Simulation summary

Al$_{2}$Ga$_{3}$Sr$_{3}$ (space group P2$_{1}$/m), neutral Sr interstitial, periodic cell with 32 atoms / DFT (r2SCAN) / average DOS within approximately ±0.4 eV of the Fermi level 0.311 states/eV per atom
Mg2ZnAs2 (space group P3m1) / DD-RSH-CAM / computed largest E$_{g}$ near the Fermi energy 1.057 eV / computed energy gap between occupied and unoccupied states 1.057 eV
La2PtSe (space group P63/mmc), neutral Pt-on-Se antisite, 32-atom cell / r2SCAN+SOC / average DOS within approximately ±0.4 eV of the Fermi level 0.608 states/eV per atom
Zn$_{2}$Fr$_{2}$Te$_{3}$ (space group C2/m), (010) face, film thickness 11.2 Å / DFT-PBEsol (remark: doubtful: the cell's symmetry or starting geometry may have kept it from a lower structure) / electron affinity 2.59 eV
NiMnP (space group P4/nmm) / hybrid DFT (HSE06) / magnetic moment per atom 1.34 μB/atom
ordered Mg$_{0.6}$Hg$_{0.4}$Se (space group I$\bar{4}$m2), (100) face, film thickness 8.5 Å / BLYP+D3(BJ) / electron affinity 3.96 eV
In$_{3}$Pd$_{2}$ (space group P$\bar{3}$m1), Ti substituting for In (6-fold site), 1/18 substitution / DFT (r2SCAN) / lattice parameter a 4.541 angstrom / cell parameter along the c axis 5.552 angstrom / mean distance between the dopant and its 6 nearest neighbours 2.672 angstrom / relative change in mean atomic volume -0.674 %
Mn8N (space group Fm-3m) / DFT-PBEsol (remark: doubtful) / lattice parameter a 7.134 angstrom / crystal density 8.297 g/cm3 / average nearest-neighbor distance ⟨d$_{NN}$⟩ 2.012 angstrom / separation of the closest pair of atoms 1.866 angstrom